low-density amorphous InGaZnO4 (5.53 g/cm³), Ga atom (bonded to 5 O at 1.84 to 2.05 Å), defect-free quenched configuration #7 by r2SCAN with semicore states (remark: such values missed their lab check; a learned potential made the glass) -> nuclear quadrupole coupling constant C_Q of ⁷¹Ga -13.5 MHz